* OH/t-MoSi2(112), Si-terminated surface, slab area 1.24 × 10⁻¹⁴ cm² per cell: RPBE//rev-vdW-DF2 (remark: not checked against measurements; the surface itself rearranges; at best metastable in rev-vdW-DF2) mean formation energy per adsorbate (14.5 per nm², against H2O(g) and H2(g)) -0.52 eV, mean formation energy per adsorbate (19.4 per nm², against H2O(g) and H2(g)) -0.25 eV
* NH/RuSi(110), CsCl-type, Ru/Si-terminated surface, slab area 0.97 × 10⁻¹⁴ cm² per cell: rev-vdW-DF2 (remark: not checked against measurements; lies above a mixture of thinner and denser layers in rev-vdW-DF2) mean formation energy per adsorbate (6.2 per nm², against NH3(g) and H2(g)) -0.03 eV, mean formation energy per adsorbate (8.2 per nm², against NH3(g) and H2(g)) 0.00 eV
* layer of O adatoms on Si-terminated RhSi (011) (MnP-type, axes b < a < c), slab area 1.58 × 10⁻¹⁴ cm² per cell: optB88-vdW//rev-vdW-DF2 (remark: not checked against measurements; lies above a mixture of thinner and denser layers in rev-vdW-DF2) mean formation energy per adsorbate (2.5 per nm², against O2(g)) -2.38 eV
* EtCp adlayer on Al/Ni-terminated NiAl(110), slab area 1.64 × 10⁻¹⁴ cm² per cell: RPBE//rev-vdW-DF2 (remark: not checked against measurements) mean formation energy per adsorbate (0.6 per nm², against CH4(g) and H2(g)) 8.72 eV, mean formation energy per adsorbate (1.2 per nm², against CH4(g) and H2(g)) 8.85 eV, mean formation energy per adsorbate (1.8 per nm², against CH4(g) and H2(g)) 8.79 eV, mean formation energy per adsorbate (2.4 per nm², against CH4(g) and H2(g)) 8.90 eV, mean formation energy per adsorbate (4.3 per nm², against CH4(g) and H2(g)) 9.21 eV
* N adatom overlayer on Ni/Si-terminated NiSi(111), slab area 1.16 × 10⁻¹⁴ cm² per cell: r2SCAN+rVV10//rev-vdW-DF2 (remark: not checked against measurements; the surface itself rearranges) mean formation energy per adsorbate (5.2 per nm², against N2(g)) -0.86 eV, mean formation energy per adsorbate (10.4 per nm², against N2(g)) -0.84 eV, mean formation energy per adsorbate (15.5 per nm², against N2(g)) -0.60 eV
* an adlayer of SiCl on Ni(111), 0.85 nm² cell: rev-vdW-DF2 (remark: not checked against measurements) mean formation energy per adsorbate (9.4 per nm², against SiH4(g), HCl(g) and H2(g)) -2.06 eV, mean formation energy per adsorbate (10.6 per nm², against SiH4(g), HCl(g) and H2(g)) -1.89 eV
* N,N'-dimethylacetamidinate on CoAl(110) with mixed Al–Co termination, 1.6 nm² cell, Me-amd: N,N'-dimethylacetamidinate: rev-vdW-DF2 (remark: not checked against measurements; at best metastable in rev-vdW-DF2; a forced packing, past saturation; the program warned about an electronic state) mean formation energy per adsorbate (5.0 per nm², against CH4(g), NH3(g) and H2(g)) 4.69 eV
* an adlayer of atomic C on Al/Rh-terminated RhAl(110), 1.01 nm² cell: r2SCAN+rVV10//rev-vdW-DF2 (remark: not checked against measurements) mean formation energy per adsorbate (1.0 per nm², against CH4(g) and H2(g)) 3.01 eV, mean formation energy per adsorbate (4.0 per nm², against CH4(g) and H2(g)) 3.10 eV, mean formation energy per adsorbate (5.9 per nm², against CH4(g) and H2(g)) 3.39 eV